Simulation summary

| crystal | symmetry | method | average volume per atom [Å³/atom] |
|---|---|---|---|
| CdPd6Hf | P4/mmm | DFT (r2SCAN) | 16 |